r2SCAN+rVV10 gives one HCl molecule in amorphous SiO2 (low density) (lowest-energy site in one cell, centered 3.29 Å from the nearest atom of the pristine glass, shortest contact H–O 2.01 Å) (remark: not checked against measurements; the glass is a bond-switching model) a solution energy (from the free gas, negative if bound) of -0.40 eV and a zero-point correction to the solution energy of 0.04 eV.